Simulation summary

bare amorphous Al2O3, C atom (in C5H7O2; bonded to 3 H and C; one of 2 alike) of reacted acetylacetone (enol) (split into C5H7O2 (on Al) and H (on O)), coverage 0.90 per nm²; PBEsol ΔSCF on r2SCAN+rVV10 geometries (remark: one small patch, and a learned potential made the glass; other products may be lower); C 1s core ionization energy (relative to the vacuum level of the surface with no adsorbate, calibrated using one experimental peak): 291.16 eV
amorphous InGaZnO4 with 6.9 OH per nm², C atom (in C12H33HfN4; bonded to 3 H and N; one of 4 alike) of reacted Hf(NEtMe)4 (turned into C12H33HfN4 (with H from the slab, on Ga and O)), coverage 0.43 per nm²; HSE06 ΔSCF on r2SCAN+rVV10 geometries (remark: its lab check passed, but had no case like this; one small patch, and a learned potential made the glass; the surface is metastable, as it has a lower form; other products may be lower); C 1s core ionization energy (relative to the vacuum level of the surface with no adsorbate, calibrated using one experimental peak): 290.11 eV
bare TiN (100) substrate, C atom (bonded to H, 2 C and Mg; one of 6 alike) of intact adsorbed MgCp2, coverage 0.86 per nm²; r2SCAN ΔSCF on r2SCAN+rVV10 geometries (remark: its lab check passed, but had no case like this; partly dissociated, with a bond stretched by over 18%; the hole is probably overscreened in this small cell; a charge-transfer final state, so the main line may lie higher); binding energy of the C 1s photoemission line (zero at the Fermi level, calibrated using one measured line): 285.41 eV
clean Ru(0001) surface, C atom (bonded to 2 H, C and Si) of intact adsorbed (3-aminopropyl)triethoxysilane, coverage 0.63 per nm²; PBEsol ΔSCF on r2SCAN+rVV10 geometries (remark: its lab check passed, but had no case like this); binding energy of the C 1s photoemission line (zero at the Fermi level, calibrated using one measured line): 284.51 eV
SiO$_2$ (amorphous, 4.1 surface OH per nm²), C atom (in a molecule with no bond to the surface; bonded to N and 3 C) of intact adsorbed tBuNH2, coverage 0.69 per nm²; HSE06 ΔSCF on r2SCAN+rVV10 geometries (remark: its lab check passed, but had no case like this; one small patch, and a learned potential made the glass; the surface is metastable, as it has a lower form; at best metastable, as a reacted form is lower); C 1s core ionization energy (relative to the vacuum level of the surface with no adsorbate, calibrated using one experimental peak): 291.52 eV
ZrO$_2$(-111) (monoclinic, clean surface), C atom (in C3H9Si; bonded to 3 H and Si; one of 3 alike) of reacted SiMe3(OMe) (split into C3H9Si (on O) and CH3O (on Zr)), coverage 0.75 per nm²; PBEsol ΔSCF on r2SCAN+rVV10 geometries (remark: its lab check passed, but had no case like this; other products may be lower); C 1s core ionization energy (relative to the vacuum level of the surface with no adsorbate, calibrated using one experimental peak): 289.56 eV
clean Cu(111) surface, C atom (bonded to O and Co; one of 2 alike) of intact adsorbed dicobalt hexacarbonyl tert-butylacetylene, coverage 0.67 per nm²; PBEsol ΔSCF on r2SCAN+rVV10 geometries (remark: its lab check passed, but had no case like this; partly dissociated, with a bond stretched by over 18%); binding energy of the C 1s photoemission line (zero at the Fermi level, calibrated using one measured line): 286.15 eV
(0001) face of beta-Si$_3$N$_4$ bearing 6.0 NH$_2$ and 6.0 NH species per square nanometre, C atom (in a molecule with no bond to the surface; bonded to 3 H and O; one of 3 alike) of intact adsorbed SiPh(OMe)3, coverage 0.67 per nm²; r2SCAN ΔSCF on r2SCAN+rVV10 geometries (remark: its lab check passed, but had no case like this); C 1s core ionization energy (relative to the vacuum level of the surface with no adsorbate, calibrated using one experimental peak): 291.28 eV
hydroxylated wurtzite-phase ZnO(10-10) carrying 3.0 terminal and 3.0 bridging OH with 3.0 co-adsorbed H$_2$O per nm², C atom (in C6H18N3Zr; bonded to 3 H and N; one of 6 alike) of the adsorbed product of the step O-H* + Zr(NMe2)4 → O-Zr(NMe2)3* + HNMe2, coverage 0.75 per nm²; HSE06 ΔSCF on r2SCAN+rVV10 geometries (remark: its lab check passed, but had no case like this; the product may have lower forms); C 1s core ionization energy (relative to the vacuum level of the surface with no adsorbate, calibrated using one experimental peak): 290.04 eV
clean Ta(110) surface, C atom (in C4F2; bonded to F and C, and to 3 Ta of the surface) of reacted hexafluorobutadiene (split into 4 × F (on Ta) and C4F2 (on Ta)), coverage 0.81 per nm²; r2SCAN ΔSCF on r2SCAN+rVV10 geometries (remark: its lab check passed, but had no case like this; other products may be lower); binding energy of the C 1s photoemission line (zero at the Fermi level, calibrated using one measured line): 285.15 eV
(2×1)-reconstructed Si(100) surface with one Si–OH and one Si–H per dimer, all Si–OH on the same side of the row, C atom (in a molecule with no bond to the surface; bonded to 3 H and S) of intact adsorbed MeSO3H, coverage 0.85 per nm²; PBEsol ΔSCF on r2SCAN+rVV10 geometries (remark: its lab check passed, but had no case like this; the surface is metastable, as it has a lower form; at best metastable, as a reacted form is lower); C 1s core ionization energy (relative to the vacuum level of the surface with no adsorbate, calibrated using one experimental peak): 290.95 eV
bare AlN (10-10) substrate, C atom (in C9H17HfN2; bonded to 3 H and N; 2.5 Å above the adsorbate-free surface's top heavy atom; one of 2 alike) of reacted HfCp(NMe2)3 (split into C9H17HfN2 (on Al and N) and C2H6N (on Al)), coverage 0.59 per nm²; r2SCAN ΔSCF on r2SCAN+rVV10 geometries (remark: its lab check passed, but had no case like this; other products may be lower); C 1s core ionization energy (relative to the vacuum level of the surface with no adsorbate, calibrated using one experimental peak): 290.68 eV